transition-state theory on PBEsol with r2SCAN+rVV10's prefactor run on a single Pt adatom on Ag(100) (remark: the same calculation in r2SCAN+rVV10 missed its lab check on barriers) finished: surface-diffusion hop rate per path, lowest-barrier direction, 25 °C = 1.1e-07 s⁻¹, surface-diffusion hop rate per path, lowest-barrier direction, 100 °C = 0.00084 s⁻¹, surface-diffusion hop rate per path, lowest-barrier direction, 250 °C = 23 s⁻¹, surface-diffusion hop rate per path, lowest-barrier direction, 400 °C = 6600 s⁻¹
ωB97M-V//r2SCAN+rVV10 run on HfF₄(1̄11) slab, ligand transfer F* + HCl → Cl* + HF, which hands Cl to a top Hf atom (originally bonded to 6 F), cell area 1.78 nm² (remark: r2SCAN+rVV10 missed its lab check on barriers; a more strongly bound state lies off this path; the barrier may be largely the molecule's release from another site) finished: overall barrier including desorption (largest rise from any state to a later one) = 0.68 eV
PBE0-D3(BJ)/SMD//B3LYP-D4 run on H₃O⁺-promoted hydrolysis in water of the Ga-O bond in Ga(OH)₂(H₂O)-OSi(OH)₃, a cluster model of gallium silicate, extra explicit H2O: 3, etchant: 1 mol/L, reaction type: hydrolysis (remark: this method missed its lab check; includes the metal's uptake of water; the metal may hold too few waters; forms with a further bridge, which can be much lower, were left out) finished: relative Gibbs energy of the pre-reactive complex (25 °C, separated reactants as zero) = -2.2 kJ/mol, ΔG of the product complex vs. separated reactants (25 °C) = 2.3 kJ/mol
LAK with a full core hole on r2SCAN geometries run on amorphous oxide of Ga and Zn in the atomic ratio 2:1, O atom (neighbours Ga at 1.88 Å (which has 4 O), Ga at 1.88 Å (4 O), Ga at 2.03 Å (5 O); 3.34 Å from the defect) at an O vacancy (charge 0; the missing O was bonded to 2 Ga and 2 Zn; nearest metals Zn at 2.1 Å, Ga at 2.2 Å, Ga at 2.2 Å, Zn at 2.3 Å and Ga at 3.5 Å), broadening of 1 eV, energy axis shifted so the ZnO peak matches experiment (remark: such values missed their lab check; a learned potential made the glass) finished: leading-edge position of the O K-edge XAS at σ_abs = 0.25 Mb = 532.35 eV, spectral centroid Ec of the oxygen K-edge absorption in the range 528 to 548 eV = 538.67 eV, O K-edge XANES peak energy (peak 1 of 2) = 534.1 eV, absorption peak position E_peak at the O K edge (peak 2 of 2) = 539.9 eV
r2SCAN+rVV10 run on a shorted capacitor of polar (Pca21) Hf0.5Zr0.5O2 (001) between Si-ended CoSi2(001) electrodes, 8 cation planes thick, ordered alloy, fluorite-type CoSi2 strained to fit the film, abrupt single-domain model, polarization counted from cubic fluorite, with 1/2 O removed and 1/2 N added for each outermost cation at its top interface, polarized away from the top interface (remark: not checked against measurements; the electrode is strained by up to 5.1%) finished: mid-film out-of-plane polarization as a fraction of the bulk value = 101 %
HSE06 band edges on the r2SCAN+rVV10 line-up run on (001)-oriented ferroelectric PbZr₀.₅Ti₀.₅O₃ film (P4mm) sandwiched between short-circuited iridium-terminated IrAl(001) electrodes, 17 cation planes thick, ending in (Zr,Ti)O2, ordered alloy, CsCl-type IrAl strained to fit the film, abrupt single-domain model (remark: this method missed its lab check; the electrode is strained by up to 5.7%; sensitive to the k-mesh; carriers spilled into the film in r2SCAN+rVV10, so barriers and fields reflect a pinned band edge, not the interface) finished: electron injection barrier at the electrode from which the polarization points away = 1.42 eV, Schottky barrier for electrons ΦBn (P toward the contact) = 0.03 eV, Schottky barrier for holes ΦBp (P away from the contact) = 2.14 eV, Φp (P pointing toward the interface) = 3.52 eV
LAK on r2SCAN geometries run on amorphous In-Ga-Zn oxide (In:Ga:Zn = 1:1:2), O atom (bonded to 2 In, 1 Ga and 1 Zn; 3.41 Å from the defect) at interstitial H (charge -1; as a hydroxyl; nearest metals Zn at 2.4 Å, Zn at 2.5 Å, Zn at 2.6 Å, Zn at 2.7 Å and In at 2.8 Å) (remark: such values missed their lab check; a learned potential made the glass; it may ionize in a larger cell; metals trap two of the electrons, and in HSE06 such forms are almost never as stable as charge +1) finished: C_Q (e²qQ/h) of ¹⁷O = 3.42 MHz
RPBE run on palladium diffusing through bulk copper (remark: the same calculation in r2SCAN missed its lab check) finished: energy of substitutional Pd relative to the lowest-energy Pd configuration there = 0.00 eV, E(Pd_Cu + V_Cu pair) − E(most stable Pd state there) = 0.98 eV
r2SCAN+rVV10 run on single vanadium adatom on a bare MgO(100) surface (remark: this method missed its lab check on metal adatoms; functionals disagree on its spin) finished: adsorption energy relative to the free atom (negative = bound) = -1.207 eV
rev-vdW-DF2//r2SCAN+rVV10 run on clean Ge(001)-(2×1) apart from the reaction site, reaction Si2H5* → SiH2* + SiH3* (decomposition of an adsorbed fragment; the group's SiH3 moves to a surface Ge atom that is three or more bonds from its site, and its Si atom bonds to a surface Ge atom that is two bonds from its site) at the two atoms of one dimer (Ge-Si2H5 and Ge-H), surface supercell of 2.56 nm² (remark: not checked against measurements; the reference surface relaxed to a lower form) finished: reaction energy to the product at the most stable site found = -0.23 eV
r2SCAN on r2SCAN+rVV10 geometries run on hydroxylated (001) surface of monoclinic HfO₂ with 7.6 bridging OH groups per nm², surface O atom (bonded to H and 2 Hf, and to Si of the adsorbate; 0.2 Å above the adsorbate-free surface's top heavy atom) beside the adsorbed product of the step O-H* + Si2Cl6 → O-Si(SiCl3)Cl2* + HCl (SiCl3 = trichlorosilyl), surface coverage 0.95 nm⁻² (remark: the product may have lower forms) finished: Bader charge on O in the ground state = -1.42 e, Bader atomic charge q(O) in the core-hole final state, hole charge counted = -0.89 e
harmonic transition-state theory on RPBE//rev-vdW-DF2 run on cleavage of Al(CH₃)₂Cl* into Al(CH₃)₂* and Cl* on the (110) face of Al/Ni-terminated NiAl predosed with 1.2 iPr-dad per square nanometre, 1.64 nm² cell, iPr-dad: 1,4-diisopropyl-1,4-diazabutadiene (remark: the saddle has no imaginary mode on a rigid slab; may be too fast, as any rise to the separated fragments isn't counted) finished: log10 of the probability of reaction per impinging gas molecule at 300 °C, provided the layer does not block it = -8.0
RPBE//rev-vdW-DF2 run on atomic H adsorbed on Ru(0001) precovered with 12.6 Si per nm², 1.59 nm² cell (remark: the same calculation in rev-vdW-DF2 missed its lab check on clean surfaces; an adsorbed state may be short-lived; the layer has a lower arrangement that the search missed; the search may have missed a lower arrangement of the layer) finished: ΔE_form, H₂(g) reference = -0.45 eV
LAK on r2SCAN geometries run on amorphous In-Ga oxide (In:Ga = 1:2), In atom (bonded to 4 O and 1 H; to 5 O without the defect; 1.87 Å from the defect) at interstitial H (charge -1; as H on metal; nearest metals Ga at 1.6 Å, In at 1.9 Å, Ga at 2.9 Å, Ga at 3.3 Å and In at 3.6 Å) (remark: such values missed their lab check, which had only other elements; a learned potential made the glass; usually not the lowest form at this charge) finished: ¹¹⁵In quadrupolar coupling constant C_Q = 208 MHz
rev-vdW-DF2//r2SCAN+rVV10 run on originally bare GaN(101̄0) in which 1.0 N per nm² were replaced by 3 F apiece, cell area 0.99 nm² finished: change in the vacuum level from the unmodified surface, with potentials aligned deep in the slab = 1.23 eV
r²SCAN run on ordered Ga₀.₁₂₅Al₀.₈₇₅N (space group Cm, No. 8), Li dopant on a Ga site (LiGa), atomically ordered alloy finished: minimum Li–N interatomic distance in charge state -1 = 1.95 Å, Li dopant offset from the lattice site at q = -1 = 0.21 Å, minimum Li–N interatomic distance in charge state -2 = 2.00 Å, Li dopant offset from the lattice site at q = -2 = 0.01 Å
r2SCAN with HSE06 band edges run on rhombohedral lithium niobate (space group R3c, No. 161), Bi dopant on a Nb site (BiNb) (remark: spin-orbit coupling matters here, and is left out; the host's gap is unsure) finished: (0/2-) transition level above the valence band = 2.83 eV, (0/2-) transition level below the conduction band = 2.21 eV
PBEsol ΔSCF on HSE06 geometries run on ZrO₂ on SiO₂ (both amorphous), Zr atom (bonded to 6 O at 1.94 to 2.32 Å; 3.5 Å from the defect's centre; 1.3 Å into the amorphous ZrO2 from the interface) at interstitial H (charge +1; 4.6 Å into the amorphous ZrO2 from the interface) in a stack (remark: atoms' shifts narrowly missed their lab check; one small model of the interface) finished: Zr 3d binding energy shift relative to the average inside the defect-free amorphous ZrO₂ = 0.47 eV, initial-state (IS) core-level shift ΔEIS of Zr 3d, with the mean binding energy inside the defect-free amorphous ZrO₂ taken as zero = 0.31 eV, screening contribution to the Zr 3d binding-energy shift with respect to the average inside the a-ZrO₂ without the defect = 0.16 eV
PBE0-D3(BJ)//ωB97X-D3(BJ) run on intermediate of the gas-phase ligand exchange Pt(MeCp)(CH3)3 + Al(C2H5)3 → Pt(C2H5)(MeCp)(CH3)2 + Al(C2H5)2(CH3), singlet state, old and new bonds both present (remark: not checked against measurements) finished: ΔH(298 K) relative to separated reactants = 28.2 kJ/mol
HSE06 on r2SCAN geometries run on amorphous InGaZnO₄ with a low mass density of 5.53 g cm⁻³, O vacancy with one H 2.6 Å away (charge 0; as H on metal; the missing O was bonded to 1 Ga and 3 Zn; the metals nearest to the vacant site are Ga at 2.0 Å, Zn at 2.3 Å, Zn at 2.6 Å, Zn at 2.8 Å and Zn at 3.3 Å) (remark: not checked against measurements; a learned potential made the glass; the structure isn't a minimum in HSE06; it may ionize in a larger cell; this form is never the stable one in HSE06) finished: root-mean-square width of the entire electron spin resonance spectrum arising from indium, gallium and hydrogen hyperfine interactions = 68.2 mT, standard deviation of the full EPR spectrum due to In, Ga and H hyperfine splittings excluding the largest-contributing nucleus = 33.0 mT, spin participation ratio (as a fraction of a cell of about 170 atoms) = 0.052
LAK on r2SCAN geometries run on amorphous In-Zn oxide (In:Zn = 1:3), Zn atom (bonded to 5 O; to 4 O without the defect; 2.67 Å from the defect) at interstitial H (charge -1; as a hydroxyl; nearest metals Zn at 2.5 Å, Zn at 2.6 Å, Zn at 2.7 Å, Zn at 2.7 Å and Zn at 2.8 Å) (remark: such values missed their lab check; a learned potential made the glass; it may ionize in a larger cell; metals trap two of the electrons, and in HSE06 such forms are almost never as stable as charge +1; includes a lasting rearrangement of the glass) finished: nuclear quadrupole coupling constant C_Q of ⁶⁷Zn = -32.8 MHz
r2SCAN-D4//ωB97X-D3(BJ) run on the gas-phase dissociative electron attachment e⁻ + Cu(acac)(thf) → Cu(thf) + acac⁻, acac: acetylacetonato, thf: tetrahydrofuran (remark: not checked against measurements) finished: 0 K thermochemical limit for the reaction = 1.31 eV
HSE run on zinc telluride, Cr interstitial defect (Crᵢ) (remark: the guest may have taken a host atom's site) finished: minimum Cr–Zn interatomic distance in charge state -1 = 2.59 Å
rev-vdW-DF2//r2SCAN+rVV10 run on chlorine-terminated Ge(001)-2×1 surface, reaction SiH3(g) + Cl* → SiH3Cl(g) (abstraction by a radical) at a surface Sn atom next to Ge, surface supercell of 2.56 nm² (remark: r2SCAN+rVV10 missed its lab check on barriers; no saddle was found) finished: overall energy barrier including desorption (largest rise from any state to a later one) = 0.30 eV
HSE run on gallium arsenide, B–Ga defect pair (BGa–GaAs), charge -1, spin 1/2, about Cs symmetry, nucleus: Ga with 1 B at 2.12 Å and 3 Ga at 2.43 to 2.54 Å, part of the defect and with the most spin (remark: the isotropic part lacks core polarization) finished: principal value of A(⁶⁹Ga) closest to zero = -98.5 MHz, intermediate-magnitude principal value of the ⁶⁹Ga hyperfine tensor = -103 MHz, ⁶⁹Ga principal hyperfine coupling constant (largest in magnitude) = 107 MHz
rev-vdW-DF2 run on loss of one H atom from adsorbed CHNH to the surface, forming CNH* and H*, on Al-terminated Ni₂Al₃(101̄1) (remark: not checked against measurements) finished: ΔEr (each adsorbed species calculated separately) = 0.86 eV
HISS run on zinc-blende silicon carbide, Ir dopant on a Si site (IrSi), total magnetization (μB): 0 for q = +1, 1 for q = 0 (remark: this method missed its lab check) finished: (+/0) donor level above the valence band = 2.12 eV, (+/0) donor level below the conduction band = 0.63 eV
LC-ωPBE-D3(BJ)/SMD//B3LYP-D4 run on Ge–Ge bond rupture on HF₂⁻ attack in aqueous medium (germanium represented by the cluster GeH₂(GeH₃)–GeH₃), reactants plus 6 explicit H2O, etchant conc. 1 M, direct non-adduct route (remark: this method missed its lab check; no saddle was found, so a constrained structure stands in for it) finished: Gibbs free energy of TS1 relative to the separated reactants (Ge-F formation, Ge-Ge cleavage, 2 H transfers) at 25 °C = 166.5 kJ/mol
r2SCAN on HSE06 geometries run on beta-gallium(III) oxide (space group C2/m, No. 12), Fe–Li defect pair (FeGa–LiGa), charge -2, spin 5/2, on the Ga site with 6 O at a mean 2.00 Å and the Ga site with 6 O at a mean 2.00 Å, about C1 symmetry, nucleus: O with 1 Ga at 1.79 Å, 1 Fe at 1.86 Å and 1 Li at 2.06 Å, 1.86 Å from the atom with the most spin finished: quadrupolar coupling constant χ of oxygen-17 = -3.93 MHz, local spin population from Voronoi analysis = 0.251 electrons
r2SCAN+rVV10 run on amorphous Y2O3, reaction Y-O + HBr → Y-Br + H-O of one molecule with one Y-O bond, at one 2.2 Å bond picked for a low transition state, with the attacked Y bonded to 6 O, and the leaving O to 4 Y at angles of 92°, 113° and 136° to the bond, in the product (remark: a learned potential made the glass; other bonds change too; the molecule falls apart with no barrier) finished: r(Y_attacked–O_leaving) = 4.63 Å, distance of the molecule's bromine atom from the attacked yttrium atom = 3.00 Å, distance between the attacking molecule's bromine and the transferring hydrogen = 3.93 Å, internuclear distance r from the migrating H to the leaving-group O = 0.98 Å
r²SCAN run on gallium antimonide, H interstitial defect (Hᵢ), defect charge of +1 (remark: such values missed their lab check, which had only other elements; one k-point can split like atoms by about 0.3 eV) finished: initial-state shift in Ga 2p core-electron binding energy (ΔCEBE) from its perfect-crystal value, for a single atom 4.6 Å from the defect center = 0.22 eV
r²SCAN run on amorphous multicomponent oxide with In, Ga and Zn cations in a mole ratio of 3:2:1, Ga atom (bonded to 4 O; 3.06 Å from the defect) at an O vacancy with one H 2.3 Å away (charge -1; as H on metal; the missing O was bonded to 2 In and 2 Ga; the metals nearest to the vacant site are In at 1.8 Å, Ga at 2.2 Å, In at 2.4 Å, Ga at 2.4 Å and In at 2.8 Å) (remark: such values missed their lab check; a learned potential made the glass; metals trap two of the electrons, and in HSE06 such forms are almost never as stable as charge +1) finished: ⁷¹Ga quadrupolar coupling constant C_Q = 23.6 MHz, quadrupolar asymmetry parameter ηQ = 0.64